Simulation summary

Within PBEsol, Sc3CdAg2Sn3 (Amm2) is found to have a mixing energy relative to ScAgSn and ScCdSn in the P-62m structure of -4.401 meV atom⁻¹.